Calculations on tetragonal thorium cobalt boride (ThCo2B2) [I4/mmm, no. 139] with r2SCAN meta-GGA yield a net magnetic moment μ of 0.0 μ_B/atom.
With GGA-PBE, we obtain for rhombohedral Mn2Fe2Co5Sn intermetallic [R-3m, no. 166] an atomic volume of 12 Å³ per atom.
Calculations on orthorhombic rubidium silver niobium sulfide (Rb2AgNbS4) [Fddd, no. 70] with r2SCAN meta-GGA yield an atomization energy per atom of 4.03 eV atom⁻¹.
Calculations on LaCuSnS3 [Cmcm] with GGA-PBEsol yield a formation energy per atom of -1.1 eV atom⁻¹.